crystal, space group, case, method, remark, γ_surf [J/m2]
orthorhombic CaAu2Zn5 (100), "Immm, No. 71", slab thickness = 9.5 Å, r2SCAN+SOC, doubtful: it includes the strain energy of another functional's geometry, 0.97
rhombohedral LaPdAuAg (11-20), "R3m, No. 160", slab thickness = 9.2 Å, PBEsol, -, 1.11
Ti2Ni2AlBi, I-42d, "(110) surface, 8.3 Å film", MACE-MPA-0 (machine-learned potential), -, 1.33
orthorhombic ordered Mg0.5Zn0.5S (010), "Pnma, No. 62", slab thickness = 9.1 Å, PBEsol, -, 0.69
delta-Al3Ni2 (11-20), "P-3m1, No. 164", slab thickness = 4.0 Å, LDA, doubtful: it includes the strain energy of another functional's geometry, 1.95
tetragonal BaSr2Zn (110), "P4/mmm, No. 123", slab thickness = 8.4 Å, SOGGA, doubtful: it includes the strain energy of another functional's geometry, 0.45
monoclinic Mg4Co (001), "C2/c, No. 15", slab thickness = 3.9 Å, PBEsol, -, 0.94
rhombohedral Au3Cu (11-20), "R-3m, No. 166", slab thickness = 8.5 Å, HSE06, doubtful: it includes the strain energy of another functional's geometry, 1.09
orthorhombic perovskite scandium aluminate (100), -, slab thickness = 7.8 Å, HSE06, -, 1.73
tetragonal AgSn (100), "I4/m, No. 87", slab thickness = 15.9 Å, PET-OMat-S (machine-learned potential), -, 0.46
LaTeSe2O, P4/nmm, "(100) surface, 4.1 Å film", BEEF-vdW, doubtful: it includes the strain energy of another functional's geometry, 0.46
tetragonal SrRuPF (100), "P4/nmm, No. 129", slab thickness = 10.0 Å, rev-vdW-DF2, doubtful: it includes the strain energy of another functional's geometry, 1.38
monoclinic ZnSnAsSb (010), "Cc, No. 9", slab thickness = 8.6 Å, HSE06, -, 0.53
Cs2PbCl2Br2, I4/mmm, "(100) surface, 8.4 Å film", LDA, doubtful: it includes the strain energy of another functional's geometry, 0.19
monoclinic Pd8As2P (100), "C2/m, No. 12", slab thickness = 6.7 Å, HSE06, doubtful: it includes the strain energy of another functional's geometry, 1.22
tetragonal Fe5PtPd4 (101), "P4/mmm, No. 123", slab thickness = 10.6 Å, r2SCAN, -, 1.96